Calculated properties

The (102) surface of AgZn2InS4 in I-4 was studied in r²SCAN+rVV10, where its surface energy equals 0.63 J/m².

Within r2SCAN, the Dy2Rh3Si (01-12) surface in R-3m is found to have a surface energy of 1.63 J/m².

Within r2SCAN, the Gd3Pd6Ga2 (211) surface in Im-3m is found to have a surface energy of 1.41 J/m².

the La5Ta2O12 (10-1) surface in C2/m was studied in r2SCAN, where its surface energy equals 0.95 J/m².

The (21-30) surface of Zr5CuBi3 in P63/mcm was studied in r²SCAN+rVV10, where its surface energy equals 1.43 J/m².

The (131) surface of TbSnGe in Cmcm was studied in r2SCAN, where its surface energy equals 0.99 J/m².

The (0001) surface of La2ZnNiO6 in R-3 (no spin) was studied in r2SCAN, where its surface energy equals 1.47 J/m².

Within r²SCAN+rVV10, the LiGe3SbTe5 (10-14) surface in R3m (remark: may be polar) is found to have a surface energy of 0.43 J/m².

the Ta2NbPt3 (011) surface in Pmma was studied in r2SCAN, where its surface energy equals 2.45 J/m².

the Rb8Na16TaSb7Se32 (112) surface in I-42m was studied in r2SCAN, where its surface energy equals 0.31 J/m².

the Ag7PbCr8Hf8S32 (101) surface in Fmm2 was studied in r2SCAN, where its surface energy equals 0.57 J/m².

The (101) surface of Ag2GaAlTe4 in I-4 was studied in r2SCAN, where its surface energy equals 0.30 J/m².

the Cd5ZnO6 (11-1) surface in C2/m was studied in r2SCAN, where its surface energy equals 1.06 J/m².

Within r2SCAN, the triclinic rubidium niobate (010) surface is found to have a surface energy of 0.30 J/m².

Within r2SCAN, the BaIr3Ga2 (10-10) surface in P6/mmm is found to have a surface energy of 1.53 J/m².

Within r2SCAN, the Th2Tl (312) surface in I4/mcm is found to have a surface energy of 1.11 J/m².

the C14 TiMn2 (11-22) surface was studied in r2SCAN, where its surface energy equals 2.12 J/m².

Within r2SCAN, the (001) surface of Ho2SnTe in I41/amd is found to have a surface energy of 0.62 J/m².

Within r2SCAN, the LaAg2Cd (210) surface in Fm-3m (remark: perhaps lowered by a distortion) is found to have a surface energy of 0.84 J/m².

The (001) surface of Mg24HgZn4Ni3O32 in I4/mmm was studied in r²SCAN+U, where its surface energy equals 0.96 J/m².

The (31-42) facet of grattarolaite (Fe3O3(PO4)) was studied in r²SCAN+U (remark: may be polar), where its surface energy equals 1.28 J/m².

the defect chalcopyrite cadmium indium telluride (110) surface was studied in r²SCAN+rVV10, where its surface energy equals 0.50 J/m².

Within r2SCAN, the Zr2MnFe3 (0001) surface in R-3m is found to have a surface energy of 2.28 J/m².

Within r2SCAN, the NiZnAl4 (101) surface in I4_1/amd (nonmagnetic calculation) is found to have a surface energy of 1.53 J/m².

the Y6Al3O (001) surface in Cmc2_1 was studied in r2SCAN, where its surface energy equals 1.04 J/m².

Within r²SCAN+rVV10, the (100) surface of In2AlN3 in Cmc21 is found to have a surface energy of 1.91 J/m².

The (001) surface of Sc2PtSi in Amm2 was studied in r²SCAN+rVV10, where its surface energy equals 1.36 J/m².

the ordered Cd0.25Zn0.75Te (102) surface in I-42m was studied in r²SCAN+rVV10, where its surface energy equals 0.42 J/m².

Within r2SCAN, the (100) facet of K2MoO4 (potassium molybdate(VI)) in C2/m is found to have a surface energy of 0.27 J/m².

The (113) surface of Ti2AlSi3 in Amm2 was studied in r2SCAN, where its surface energy equals 1.72 J/m².

The (110) surface of Ba2Cu2O3 in C2/m was studied in r2SCAN, where its surface energy equals 0.54 J/m².

Within r2SCAN, the (211) facet of SrGeO3 (strontium germanate) in Pm-3m is found to have a surface energy of 1.00 J/m².